Computed values

r2SCAN run on Ba7Ir2O14 [P1] finished: computed band gap = 0.17 eV
HSE06 run on Pd2K2Se [I4/mmm, No. 139] finished: computed band gap = 1.18 eV